First-principles data

transition-state theory on r²SCAN+rVV10 (no better than guessing on published processes) predicts that the initial uptake of dimethylbis(methylcyclopentadienyl)hafnium with no inhibitor on bare Cu(111) vs. AlN(0001), surface Al atoms ¾ NH2-capped and ¼ NH3-capped (precursor gas at 10 Pa) (remark: this method missed its lab check on sticking probabilities; first steps on ideal surfaces, not a film's selectivity; the limits are for a further step that takes 1 s or no time; this approach missed its lab check on selectivity; uptake on AlN is rough; uptake on Cu(111) may be too high) has a lower bound on log10(r_uptake on Cu(111) / r_uptake on AlN) at 150 °C of 18.5, a lower bound on log10(r_uptake on Cu(111) / r_uptake on AlN) at 250 °C of 15.3, a lower bound on log10(r_uptake on Cu(111) / r_uptake on AlN) at 350 °C of 13.1, an upper limit of log10 of the uptake rate on Cu(111) over that on AlN at 150 °C of 28.7, an upper limit of log10 of the uptake rate on Cu(111) over that on AlN at 250 °C of 22.2 and an upper limit of log10 of the uptake rate on Cu(111) over that on AlN at 350 °C of 18.6.